{"formula": "trigonal AlGa5Sb4As2", "sg": "P3m1", "xc": "PBEsol", "volume per atom [Å^3/atom]": 27.0}
{"formula": "rhombohedral Sc2SeP", "sg": "R-3m", "xc": "r2SCAN", "mean density of states in a window of roughly ±0.2 eV centred on EF [states/eV per atom]": 0.389, "average electron speed at the Fermi level [10⁵ m/s]": 5.560}